Task: estimate the r²SCAN+rVV10 result for the reaction O-H* + O-W(NtBu)2(NMe2)* → (O)2W(NtBu)2* + HNMe2 (later ligand exchange; following O-H* + W(NtBu)2(NMe2)2 → O-W(NtBu)2(NMe2)* + HNMe2; the grafted W is bonded to one O and one OH of the surface) on amorphous InGaZnO4 with 6.9 OH per nm² (1.16 nm² cell) (remark: not checked against measurements; one patch of a glass that a learned potential made).
Answer: reaction energy (to the separated products) 0.32 eV and reaction energy (to the adsorbed products, before desorption) 0.56 eV